formula  symmetry  method  remark  result  experiment
Fe7Ni  Im-3m  DFT (r2SCAN)  -  net moment 2.46 μB per atom  -
Fr2RbAsF6  Fm-3m  DFT (r2SCAN)  -  electrons per atom (filled shells, Rb 4p) 6.0; band centre from the valence band top (filled shells, Rb 4p) -9.37 eV; electrons per atom (filled shells, As 4s) 1.8; band centre from the valence band top (filled shells, As 4s) -7.24 eV; electrons per atom (filled shells, As 4p) 1.2; band centre from the valence band top (filled shells, As 4p) -5.34 eV  -
Ti4Nb3In  P4/mmm  DFT (r2SCAN)  -  width of hyperbolic range 0.00 eV; mean interband ε2 from 800 to 2500 nm 62  -
ZrSe3  Cmcm  r2SCAN+rVV10  elastically unstable  elastic constant (C44) 16.6 GPa; elastic constant (C55) 23.4 GPa; elastic constant (C66) -9.3 GPa  -
BaMg3Rh2  P6/mmm  DFT (r2SCAN)  -  nearest neighbours (Mg–Rh) 2.66 Å; nearest neighbours (Ba–Rh) 3.62 Å  -
Pd6AgAu  P4/mmm  DFT (r2SCAN)  -  reflectance (450 nm) 60 %; reflectance (550 nm) 64 %; reflectance (633 nm) 66 %; reflectance (650 nm) 67 %  -
YbH2P2O7  C2/c  DFT (r2SCAN)  -  energy of formation -2.28 eV per atom  -
Pd2PtZn8  C2/m  DFT (r2SCAN)  -  mean Bader charge (Pd) -0.62 e; mean Bader charge (Pt) -1.06 e; mean Bader charge (Zn) 0.29 e  -
Y3Sc2Ga3O12  Ia-3d  r2SCAN shifted to the HSE06 gap  -  refractive index at long wavelengths 1.90; electronic permittivity 3.63; refractive index at 589 nm 1.93; Abbe number 47; onset of direct absorption at 1 per μm 5.53 eV; calculated onset above band gap 0.02 eV  refractive index = 1.93 (garnet, at 1060 nm)
Sr2Mn2Si2C  C2/m  DFT (r2SCAN)  -  volume 19.2 Å³ per atom  -
C10H6Br2O2S3  P-1  r2SCAN+rVV10  -  nearest neighbours (C–H) 1.08 Å; nearest neighbours (C–C) 1.37 Å; nearest neighbours (O–S) 1.45 Å; nearest neighbours (C–S) 1.72 Å; nearest neighbours (C–Br) 1.87 Å  -
CaIrIn3Ga  Pmma  DFT (r2SCAN)  -  states at Fermi level with spin-orbit coupling 0.20 per eV per atom  -